The 119Sn Mössbauer spectrum of Ca2MgSn [P4/mmm] was studied in r2SCAN, where its isomer shift against CaSnO3 or SnO2 (Sn) equals 1.95 mm/s, its quadrupole splitting (Sn) equals 0.31 mm/s, its field gradient Vzz (Sn) equals -3.70 ×10²¹ V/m² and its field gradient's asymmetry (Sn) equals 0.00.

Within r2SCAN, the 119Sn Mössbauer spectrum of Ba2Zn3In4Sn [P-4m2] is found to have an isomer shift against CaSnO3 or SnO2 (Sn) of 2.16 mm/s, a quadrupole splitting (Sn) of 0.87 mm/s, a field gradient Vzz (Sn) of -10.5 ×10²¹ V/m² and a field gradient's asymmetry (Sn) of 0.00.

The 119Sn Mössbauer spectrum of Zr3Rh4Sn [Pm] was studied in r2SCAN, where its isomer shift against CaSnO3 or SnO2 (Sn) equals 1.38 mm/s, its quadrupole splitting (Sn) equals 0.20 mm/s, its field gradient Vzz (Sn) equals -2.37 ×10²¹ V/m² and its field gradient's asymmetry (Sn) equals 0.44.

The 119Sn Mössbauer spectrum of RhCuSn4 [I41/amd] was studied in r2SCAN, where its isomer shift against CaSnO3 or SnO2 (Sn) equals 2.09 mm/s, its quadrupole splitting (Sn) equals 0.52 mm/s and its field gradient Vzz (Sn) equals -5.80 ×10²¹ V/m².

The 119Sn Mössbauer spectrum of Hf2MoSn [P4/mmm] was studied in r2SCAN, where its isomer shift against CaSnO3 or SnO2 (Sn) equals 1.61 mm/s, its quadrupole splitting (Sn) equals 0.20 mm/s, its field gradient Vzz (Sn) equals -2.41 ×10²¹ V/m² and its field gradient's asymmetry (Sn) equals 0.00.

Within r2SCAN+rVV10, the 119Sn Mössbauer spectrum of CsSnH [P21/m] is found to have an isomer shift against CaSnO3 or SnO2 (Sn) of 2.15 mm/s, a quadrupole splitting (Sn) of 1.14 mm/s, a field gradient Vzz (Sn) of -13.1 ×10²¹ V/m² and a field gradient's asymmetry (Sn) of 0.52.

Within r2SCAN+rVV10, the 119Sn Mössbauer spectrum of suredaite (PbSnS3) is found to have an isomer shift against CaSnO3 or SnO2 (Sn) of 1.13 mm/s, a quadrupole splitting (Sn) of 0.44 mm/s, a field gradient Vzz (Sn) of -5.07 ×10²¹ V/m² and a field gradient's asymmetry (Sn) of 0.57.

The 119Sn Mössbauer spectrum of TiRhSn [P-62m] was studied in r2SCAN, where its isomer shift against CaSnO3 or SnO2 (Sn) equals 1.51 mm/s, its quadrupole splitting (Sn) equals -1.11 mm/s and its field gradient Vzz (Sn) equals 13.3 ×10²¹ V/m².

Within r2SCAN, the 119Sn Mössbauer spectrum of Bi2MnSnO6 [R3] is found to have an isomer shift against CaSnO3 or SnO2 (Sn) of 0.28 mm/s, a quadrupole splitting (Sn) of -0.29 mm/s, a field gradient Vzz (Sn) of 3.52 ×10²¹ V/m² and a field gradient's asymmetry (Sn) of 0.01.

Within r2SCAN, the 119Sn Mössbauer spectrum of K2SnO3 [Pnma] is found to have an isomer shift against CaSnO3 or SnO2 (Sn) of 0.48 mm/s, a quadrupole splitting (Sn) of 0.70 mm/s, a field gradient Vzz (Sn) of -8.08 ×10²¹ V/m² and a field gradient's asymmetry (Sn) of 0.49.

The 119Sn Mössbauer spectrum of ZrSnSeS3 [Pmn21] was studied in r2SCAN+rVV10, where its isomer shift against CaSnO3 or SnO2 (Sn) equals 1.22 mm/s, its quadrupole splitting (Sn) equals -0.50 mm/s, its field gradient Vzz (Sn) equals 6.03 ×10²¹ V/m² and its field gradient's asymmetry (Sn) equals 0.12.

Within r2SCAN+rVV10, the 119Sn Mössbauer spectrum of SnTe2 [I4/mmm] is found to have an isomer shift against CaSnO3 or SnO2 (Sn) of 3.34 mm/s, a quadrupole splitting (Sn) of 0.21 mm/s, a field gradient Vzz (Sn) of -2.53 ×10²¹ V/m² and a field gradient's asymmetry (Sn) of 0.00.

Within r2SCAN+rVV10, the 119Sn Mössbauer spectrum of SnNbTe2 [P-6m2] is found to have an isomer shift against CaSnO3 or SnO2 (Sn) of 3.15 mm/s, a quadrupole splitting (Sn) of -0.82 mm/s, a field gradient Vzz (Sn) of 9.89 ×10²¹ V/m² and a field gradient's asymmetry (Sn) of 0.00.

Within r2SCAN, the 119Sn Mössbauer spectrum of AgAlSnS4 [I-4] is found to have an isomer shift against CaSnO3 or SnO2 (Sn) of 1.38 mm/s, a quadrupole splitting (Sn) of 0.10 mm/s, a field gradient Vzz (Sn) of -1.23 ×10²¹ V/m² and a field gradient's asymmetry (Sn) of 0.00.

Within r2SCAN, the 119Sn Mössbauer spectrum of BaZn3Sn4O12 [Im-3] is found to have an isomer shift against CaSnO3 or SnO2 (Sn) of 0.11 mm/s, a quadrupole splitting (Sn) of -0.04 mm/s, a field gradient Vzz (Sn) of 0.44 ×10²¹ V/m² and a field gradient's asymmetry (Sn) of 0.00.

The 119Sn Mössbauer spectrum of LaMgCuSn2 [I-4m2] was studied in r2SCAN, where its isomer shift against CaSnO3 or SnO2 (Sn) equals 1.82 mm/s, its quadrupole splitting (Sn) equals -1.32 mm/s, its field gradient Vzz (Sn) equals 15.1 ×10²¹ V/m² and its field gradient's asymmetry (Sn) equals 0.59.

The 119Sn Mössbauer spectrum of Ba4SnP4 [P42/nmc] was studied in r2SCAN+rVV10, where its isomer shift against CaSnO3 or SnO2 (Sn) equals 1.59 mm/s, its quadrupole splitting (Sn) equals 0.00 mm/s, its field gradient Vzz (Sn) equals 0.021 ×10²¹ V/m² and its field gradient's asymmetry (Sn) equals 0.00.

Within r2SCAN, the 119Sn Mössbauer spectrum of Zr2Fe3Sn [P63/mmc] is found to have an isomer shift against CaSnO3 or SnO2 (Sn) of 1.45 mm/s, a quadrupole splitting (Sn) of 0.18 mm/s, a field gradient Vzz (Sn) of -2.19 ×10²¹ V/m² and a field gradient's asymmetry (Sn) of 0.00.

Within r2SCAN, the 119Sn Mössbauer spectrum of Sc3Pd12Sn [P4/mmm] is found to have an isomer shift against CaSnO3 or SnO2 (Sn) of 1.75 mm/s, a quadrupole splitting (Sn) of 0.02 mm/s, a field gradient Vzz (Sn) of -0.26 ×10²¹ V/m² and a field gradient's asymmetry (Sn) of 0.00.

The 119Sn Mössbauer spectrum of Sr2Ir2Sn [C2/c] was studied in r2SCAN, where its isomer shift against CaSnO3 or SnO2 (Sn) equals 1.72 mm/s, its quadrupole splitting (Sn) equals 1.26 mm/s, its field gradient Vzz (Sn) equals -15.1 ×10²¹ V/m² and its field gradient's asymmetry (Sn) equals 0.21.

The 119Sn Mössbauer spectrum of La4SnSbO [Cmcm] was studied in r2SCAN+rVV10, where its isomer shift against CaSnO3 or SnO2 (Sn) equals 1.84 mm/s, its quadrupole splitting (Sn) equals -0.24 mm/s, its field gradient Vzz (Sn) equals 2.81 ×10²¹ V/m² and its field gradient's asymmetry (Sn) equals 0.52.

The 119Sn Mössbauer spectrum of Sr4Al3Sn [Pmm2] was studied in r2SCAN, where its isomer shift against CaSnO3 or SnO2 (Sn) equals 1.86 mm/s, its quadrupole splitting (Sn) equals 0.45 mm/s, its field gradient Vzz (Sn) equals -4.90 ×10²¹ V/m² and its field gradient's asymmetry (Sn) equals 0.82.

Within r2SCAN, the 119Sn Mössbauer spectrum of Rh2TaSn [I4/mmm] is found to have an isomer shift against CaSnO3 or SnO2 (Sn) of 1.24 mm/s, a quadrupole splitting (Sn) of -0.86 mm/s, a field gradient Vzz (Sn) of 10.4 ×10²¹ V/m² and a field gradient's asymmetry (Sn) of 0.00.

Within r2SCAN, the 119Sn Mössbauer spectrum of Ca2Pd3Sn [R-3m] is found to have an isomer shift against CaSnO3 or SnO2 (Sn) of 1.53 mm/s, a quadrupole splitting (Sn) of 0.17 mm/s, a field gradient Vzz (Sn) of -2.04 ×10²¹ V/m² and a field gradient's asymmetry (Sn) of 0.00.